Computed values

crystal, space group, theory, result
TiMoIr6, P4/mmm, r²SCAN, field gradient Vzz (Ti) -0.21 ×10²¹ V/m²; field gradient's asymmetry (Ti) 0.00; quadrupole coupling size (Ti) 1.24 MHz; highest NQR line (Ti) 0.266 MHz; field gradient Vzz (Mo) 0.70 ×10²¹ V/m²; field gradient's asymmetry (Mo) 0.00
Ca2CuGa, P21/m, r²SCAN, field gradient Vzz (Cu) -4.52 ×10²¹ V/m²; field gradient's asymmetry (Cu) 0.13; quadrupole coupling size (Cu) 24.0 MHz; highest NQR line (Cu) 12.1 MHz; field gradient Vzz (Ga) 3.15 ×10²¹ V/m²; field gradient's asymmetry (Ga) 0.04
Ho2ZnS4, Pnma, r²SCAN, field gradient Vzz (Zn) -1.49 ×10²¹ V/m²; field gradient's asymmetry (Zn) 0.77; quadrupole coupling size (Zn) 4.39 MHz; highest NQR line (Zn) 1.21 MHz
monoclinic NaBaAsS3, "P2_1/c, no. 14", r2SCAN+rVV10, field gradient Vzz (Na) -1.18 ×10²¹ V/m²; field gradient's asymmetry (Na) 0.77; quadrupole coupling size (Na) 2.98 MHz; highest NQR line (Na) 1.63 MHz; field gradient Vzz (Ba) -2.41 ×10²¹ V/m²; field gradient's asymmetry (Ba) 0.27
monoclinic Ti2Nb4C3Sb3, "C2/c, no. 15", r²SCAN, field gradient Vzz (Ti) 0.96 ×10²¹ V/m²; field gradient's asymmetry (Ti) 0.06; quadrupole coupling size (Ti) 5.71 MHz; highest NQR line (Ti) 1.22 MHz
orthorhombic C4H5NO2S2, "P2_12_12_1, no. 19", r2SCAN+rVV10, field gradient Vzz (N) -7.45 ×10²¹ V/m²; field gradient's asymmetry (N) 0.35; quadrupole coupling size (N) 3.68 MHz; highest NQR line (N) 3.08 MHz
monoclinic Y4AsPSe2, "P2/m, no. 10", r²SCAN, field gradient Vzz (As) 0.96 ×10²¹ V/m²; field gradient's asymmetry (As) 0.43; quadrupole coupling size (As) 7.25 MHz; highest NQR line (As) 3.73 MHz; field gradient Vzz (P) 0.49 ×10²¹ V/m²; field gradient's asymmetry (P) 0.17
monoclinic CaV4O8, "Cm, no. 8", r2SCAN+U, field gradient Vzz (Ca) -2.42 ×10²¹ V/m²; field gradient's asymmetry (Ca) 0.56; quadrupole coupling size (Ca) 2.39 MHz; highest NQR line (Ca) 0.494 MHz